When Ca₃Fe₂W₂O₁₂ [R3m, No. 160] is calculated with r²SCAN+U, the maximum sphere-projected spin moment is 4.02 μ_B.